- 1T-palladium diselenide (space group #164), -1% uniaxial deformation along [0001]: MACE-MPA-0 (machine-learned potential) strain energy per atom 0.241 meV atom⁻¹, longitudinal stress in uniaxial tension (+) or compression (−) -0.379 GPa
- CaMg2Sb2 (space group #164), +3% biaxial strain in (0001), no Poisson relaxation: DFT-PBEsol strain energy per atom 16.22 meV atom⁻¹, mean biaxial stress (tension positive) 2.934 GPa
- full-Heusler MnCo2Al, +0.8% (001) biaxial strain: hybrid DFT (HSE06) (remark: doubtful) strain energy per atom 0.270 meV atom⁻¹, mean biaxial stress (tension positive) 0.923 GPa
- ordered In0.8Ga0.2P (space group #82), -1.5% uniaxial deformation along [100]: r²SCAN+D3(BJ)-ATM strain energy per atom 1.298 meV atom⁻¹, longitudinal stress in uniaxial tension (+) or compression (−) -1.124 GPa
- ordered GaP0.75As0.25 (space group #156), +1% biaxial strain in (11-20), no Poisson relaxation: DFT (r2SCAN) strain energy per atom 2.667 meV atom⁻¹, mean biaxial stress (tension positive) 2.005 GPa
- zinc monoxide (space group #216), +1.6% biaxial strain in (110), no Poisson relaxation: Tersoff (force field) strain energy per atom 6.090 meV atom⁻¹, mean biaxial stress (tension positive) 5.054 GPa
- In3Al3Sb2As4 (space group #156), -1% (11-20) biaxial strain: DFT (r2SCAN) strain energy per atom 2.126 meV atom⁻¹, mean biaxial stress (tension positive) -1.233 GPa
- Cs2CaCd2S4 (space group #12), +2.4% uniaxial deformation along [100]: DFT (r2SCAN) strain energy per atom 1.994 meV atom⁻¹, longitudinal stress in uniaxial tension (+) or compression (−) 0.888 GPa
- LiScC (space group #216), ε = +2% along [111], all other strain components zero: PET-OMat-S (machine-learned potential) strain energy per atom 2.431 meV atom⁻¹, longitudinal stress in uniaxial tension (+) or compression (−) 3.066 GPa
- indium monoantimonide-I, -2% uniaxial deformation along [110]: LAK strain energy per atom 2.822 meV atom⁻¹, longitudinal stress in uniaxial tension (+) or compression (−) -1.130 GPa
- AlTe (space group R-3m), -1.5% biaxial strain in the (0001) plane: PBEsol+D3 strain energy per atom 3.834 meV atom⁻¹, mean biaxial stress (tension positive) -1.300 GPa
- indium orthotantalate (space group #65), ε = +2% along [100], all other strain components zero: DFT (r2SCAN) strain energy per atom 6.943 meV atom⁻¹, longitudinal stress in uniaxial tension (+) or compression (−) 9.292 GPa
- InGa3Te3S (space group #156), +1% (0001) biaxial strain: r²SCAN+D3(BJ) strain energy per atom 1.735 meV atom⁻¹, mean biaxial stress (tension positive) 0.928 GPa
- NiPtCu8 (space group #83), +1.6% (001) biaxial strain: GAM strain energy per atom 2.084 meV atom⁻¹, mean biaxial stress (tension positive) 1.606 GPa
- Mg2CdZnO4 (space group #121), +2.4% (001) biaxial strain: DFT-PBEsol strain energy per atom 3.127 meV atom⁻¹, mean biaxial stress (tension positive) 1.557 GPa
- RbO2Cl (space group #63), -1% (001) biaxial strain: DFT (r2SCAN) strain energy per atom 0.543 meV atom⁻¹, mean biaxial stress (tension positive) -0.440 GPa
- TaCrC (space group #156), -0.75% (11-20) biaxial strain: PET-OMat-S (machine-learned potential) strain energy per atom 1.899 meV atom⁻¹, mean biaxial stress (tension positive) -3.643 GPa
- Zn2GeSiN4 (space group #121), -1% uniaxial deformation along [001]: DFT (r2SCAN) strain energy per atom 0.719 meV atom⁻¹, longitudinal stress in uniaxial tension (+) or compression (−) -2.062 GPa
- V5Ni (space group #10), +1% (001) biaxial strain: MEAM (force field) strain energy per atom 2.419 meV atom⁻¹, mean biaxial stress (tension positive) 2.893 GPa
- two-layer pseudowollastonite (CaSiO3) (space group C2/c), +2.4% uniaxial strain along [001], other dimensions held: DFT-PBEsol strain energy per atom 3.776 meV atom⁻¹, longitudinal stress in uniaxial tension (+) or compression (−) 3.770 GPa
- wurtzite zinc monoselenide (space group #186), +1% (11-20) biaxial strain: PET-OMat-S (machine-learned potential) strain energy per atom 1.494 meV atom⁻¹, mean biaxial stress (tension positive) 1.037 GPa
- WZ indium monophosphide, -4.5% biaxial strain in (10-10), no Poisson relaxation: optB88-vdW strain energy per atom 52.50 meV atom⁻¹, mean biaxial stress (tension positive) -7.618 GPa
- Ag2HgSnS3Se (space group Cm), +2% uniaxial strain along [010]: r²SCAN+SOC strain energy per atom 1.318 meV atom⁻¹, longitudinal stress in uniaxial tension (+) or compression (−) 0.827 GPa
- lithium fluorosulfate (space group #12), -0.75% (001) biaxial strain: CHGNet 0.3.0+D3(BJ) (machine-learned potential) strain energy per atom 0.188 meV atom⁻¹, mean biaxial stress (tension positive) -0.324 GPa